Computed values

At the r²SCAN level, Zr3Co on an amorphous SiO2 substrate (remark: a learned potential made the glass) shows an effective gate work function φm,eff of 3.586 eV, a Φm,vac (separated metal slab) of 3.238 eV and a work of separation W_sep without relaxation of 2.814 J m-2.

At the r²SCAN level, crystalline WZrN2 on an amorphous Al2O3 substrate, with 7 O/nm² at the interface (remark: a learned potential made the glass; this method failed its lab check) shows an effective gate work function φm,eff of 5.064 eV.